Simulation summary

r2SCAN predicts that a Ga atom (bonded to 4 O; 3.39 Å from the defect) at an O vacancy (charge +2; the missing O was bonded to 2 In and 1 Ga; nearest metals Ga at 2.1 Å, In at 2.2 Å, In at 2.4 Å, Ga at 2.9 Å and Ga at 3.4 Å) in In-Ga-O in the amorphous phase (In:Ga at. ratio 1:2) (remark: such values missed their lab check; a learned potential made the glass) has a ⁷¹Ga C_Q of 20.7 MHz and an electric field gradient asymmetry parameter of 0.31.
HSE06 on r2SCAN geometries gives a Ga atom (bonded to 4 O; 2.95 Å from the defect) at an O vacancy (charge +2; the missing O was bonded to 2 In, 1 Ga and 1 Zn; nearest metals Zn at 2.2 Å, In at 2.3 Å, In at 2.3 Å, Ga at 2.9 Å and Ga at 3.2 Å) in amorphous InGaZnO_x (In/Ga/Zn molar ratio 1/3/2) (remark: such values missed their lab check; a learned potential made the glass) a ⁷¹Ga C_Q of 44.2 MHz.